r2SCAN+rVV10 gives an isolated Mo adatom on Ru(0001) with 25% Ni in the top layer (remark: not checked against measurements; the added element's arrangement is assumed) a lowest hopping diffusion barrier of 0.790 eV.
r2SCAN+rVV10 gives a single Au atom adsorbed on the Cu(111) surface at a biaxial tensile strain of 1.5% (remark: not checked against measurements) a lowest hopping diffusion barrier of 0.070 eV.